DFT results

At the HSE06 on r2SCAN geometries level, an O atom (bonded to 1 In, 1 Ga and 1 Zn at 1.81 to 2.06 Å) in amorphous InGaZnO4 of low density (5.24 g/cm³) (defect-free, quenched sample 6) (remark: such values missed their lab check; a learned potential made the glass) shows a nuclear quadrupole coupling constant C_Q of ¹⁷O of 4.67 MHz. At the one-shot HSE06 on r2SCAN+rVV10 orbitals and geometries level, a free-standing slab model of the (011) surface of polar orthorhombic Pmn2_1 HfO2 containing 8 cation layers (orientation given for a 3.4 × 5.1 × 3.8 Å bulk cell, uncapped, face labels follow the film's initial, as-cut polarization) (remark: not checked against measurements) shows a bulk energy of the parent phase with respect to monoclinic P21/c bulk of 136.2 meV per cation. At the PBEsol level, wurtzite ZnO with 16.7% Mg on the cation sublattice (zero stress, single Zn40Mg8O48 SQS, monodomain state) (remark: not checked against measurements) shows a piezoelectric modulus e33 of 1.30 C/m2, a piezoelectric modulus e31 of -0.64 C/m2, a piezoelectric modulus e15 of -0.48 C/m2 and an e31,eff of a substrate-clamped thin film of -1.31 C/m2. According to HISS + transition-state theory with r2SCAN prefactors, O-vacancy defect in a-In-Ga-Zn-O of metal composition In:Ga:Zn = 1:1:2 (atomic) (simulation cell of 162 atoms, sample ID 4) (remark: a learned potential made the glass; not checked against measurements; corrected for the glass's own relaxation) has an Arrhenius Ea of defect diffusivity D, charge +2, 100–400 °C of 1.06 eV and a log10 of the Arrhenius prefactor of the diffusivity in cm²/s for charge +2 between 100 and 400 °C of -2.5. At the transition-state theory on rev-vdW-DF2//r2SCAN+rVV10 (no better than guessing on published processes) level, the initial uptake of tricarbonyl(cycloheptatriene)molybdenum after the inhibitor butanethiol (100 Pa; a layer with a one-molecule gap in each cell wherever it stays) on bare TiN(100) versus amorphous SiO2 with 4.1 OH per nm² (precursor partial pressure 10 Pa) (remark: this method missed its lab check on sticking probabilities; first steps on ideal surfaces, not a film's selectivity; one patch of a glass that a learned potential made; the limits are for a further step that takes 1 s or no time; the slab has a lower form; this approach missed its lab check on selectivity; uptake on SiO2 may be too low; uptake on TiN(100) is rough) shows a lower bound of log10 of the TiN(100)-to-SiO2 uptake-rate ratio at 150 °C of -34.3, a lower bound of log10 of the TiN(100)-to-SiO2 uptake-rate ratio at 250 °C of -28.1, a lower bound of log10 of the TiN(100)-to-SiO2 uptake-rate ratio at 350 °C of -23.9, an upper limit of the common logarithm of the ratio of the uptake rate on the (100) surface of TiN to that on SiO2 at 150 °C of -32.6, an upper limit of the common logarithm of the ratio of the uptake rate on the (100) surface of TiN to that on SiO2 at 250 °C of -24.3 and an upper limit of the common logarithm of the ratio of the uptake rate on the (100) surface of TiN to that on SiO2 at 350 °C of -18.6. At the r2SCAN+rVV10 level, a near-interface Si dangling bond with one Si–Si and two Si–O back bonds in a stack of SiO2 on Si0.75Ge0.25(110) coherently strained to Si (1.4 Å into the amorphous SiO2 from interface 1, total charge 0, reaction: Si• + NH3 → Si-NH2 + H) (remark: one path at one site in one model; the released atom ends up bonded, not free; an end point may not be fully relaxed; the path dips below its end; not checked against measurements) shows a ΔE = E_final − E_initial of -0.48 eV. According to ωB97M-V//ωB97X-D3(BJ), gaseous TiF2(NH2) (name: amidodifluorotitanium) has a Ti 3d character of the orbital vacated on vertical ionization of 75 %, a Ti 4s character of the orbital vacated on vertical ionization of 16 %, a proportion of the orbital losing an electron on vertical ionization that is not described by the free atoms' occupied shells of 5 % and a r_rms (ionized orbital, vertical ionization) of 1.2 Å. According to RPBE, an O atom in an interstitial site of the asymmetric 86° (8 -9 1 5)/(4 -3 -1 -15) GB in hcp Ru (site 120 of 143, sorted from most to least stable with an ML potential, 0.97 solute atoms nm⁻²) (remark: not checked against measurements; the solute changed the boundary's structure) has a segregation energy relative to the most stable bulk Ru site (negative = bound) of -0.55 eV.